Calculated properties

Within DFT-r2SCAN, CuAu-type MgIn(100) (half a layer of Mg termination above In) is found to have a tensile surface stress averaged over directions of 0.6 N/m.
Within DFT-r2SCAN, ZnSe2O5(001) [Pbcn, no. 60] (Se termination above O) is found to have a tensile surface stress averaged over directions of 0.8 N/m.
tetragonal Rb2KScF6(001) (half a layer of Rb termination above F) was studied in DFT-r2SCAN, where its tensile surface stress averaged over directions equals -0.7 N/m.
IrAl3(10-10) [P63/mmc, no. 194] (half a layer of Al termination above IrAl2) was studied in DFT-r2SCAN, where its tensile surface stress averaged over directions equals 2.6 N/m.
ordered Hf0.8Zr0.2N(100) [I4/m, no. 87] (HfN termination above HfN and ZrN) was studied in DFT-r2SCAN, where its tensile surface stress averaged over directions equals 2.6 N/m.
Within DFT-r2SCAN, the (001) surface of ZrTiAs [I4/mmm] (ending in Zr over As) is found to have a tensile surface stress averaged over directions of -2.7 N/m.
Ta2NbW3Mo6(011) [Immm, no. 71] (half a layer of Nb termination above Mo) was studied in DFT-r2SCAN, where its tensile surface stress averaged over directions equals 3.0 N/m.
Ba5CrN5(11-1) [C2/m, no. 12] (N termination above 2 Ba) was studied in r2SCAN+rVV10, where its tensile surface stress averaged over directions equals 0.3 N/m.
Within DFT-r2SCAN, NiNb4S8(10-10) [P63/mmc, no. 194] (2 Nb termination above 4 S) is found to have a tensile surface stress averaged over directions of 0.8 N/m.
The (001) surface of TaCoB2 [Pnma] (ending in B over Ta) was studied in DFT-r2SCAN, where its tensile surface stress averaged over directions equals 4.3 N/m.
The (11-20) surface of Cu3NbTe3Se [R3m] (ending in half a plane of Cu2Te2 over CuNbTeSe) was studied in r2SCAN+rVV10, where its tensile surface stress averaged over directions equals 0.1 N/m.
Zr7P4(010) [C2/m, no. 12] (Zr7P4 termination above Zr7P4) was studied in DFT-r2SCAN, where its tensile surface stress averaged over directions equals 2.6 N/m.
The (110) surface of Ca2RhPtZn [Imm2] (ending in half a plane of Zn over Ca) was studied in DFT-r2SCAN, where its tensile surface stress averaged over directions equals 1.7 N/m.
Within r2SCAN+rVV10, Hg2(H4TeO6)(H6TeO6)·2H2O(-111) [P-1, no. 2] (H termination above H, O and H2O2) is found to have a tensile surface stress averaged over directions of 0.3 N/m.
Ta2As(100) [Pnnm, no. 58] (half a layer of As termination above TaAs) was studied in DFT-r2SCAN, where its tensile surface stress averaged over directions equals 2.2 N/m.
Within r2SCAN+rVV10, Pr4Bi3(110) [I-43d, no. 220] (half a layer of Pr termination above Bi) is found to have a tensile surface stress averaged over directions of 0.4 N/m.
Within DFT-r2SCAN, Ba4LaO5(130) [I4, no. 79] (O termination above Ba4LaO3) is found to have a tensile surface stress averaged over directions of 1.8 N/m.
Within DFT-r2SCAN, the (111) surface of Ca3AlO [Pm-3m] (ending in half a plane of O over Ca3Al) is found to have a tensile surface stress averaged over directions of -0.7 N/m.
Within DFT-r2SCAN, Ti5C4N(10-110) [R-3m, no. 166] (Ti5C4N termination above Ti5C4N) is found to have a tensile surface stress averaged over directions of 3.6 N/m.
Within DFT-r2SCAN, CuTiF6(010) [P-1, no. 2] (F termination above 2 F) is found to have a tensile surface stress averaged over directions of 0.2 N/m.
Within DFT-r2SCAN, the (100) surface of ZrMnSi [Pnma] (ending in Zr over Mn) is found to have a tensile surface stress averaged over directions of 0.7 N/m.
Within DFT-r2SCAN, NbIr(101) [Pmma, no. 51] (Ir termination above Nb) is found to have a tensile surface stress averaged over directions of 2.1 N/m.
Within DFT-r2SCAN, double perovskite La2MgIrO6(11-3) (O termination above 3 O) is found to have a tensile surface stress averaged over directions of 0.6 N/m.
CoNi3Si4(001) [P21/m, no. 11] (Si termination above Ni, Ni, Si, Si and Co) was studied in DFT-r2SCAN, where its tensile surface stress averaged over directions equals -0.5 N/m.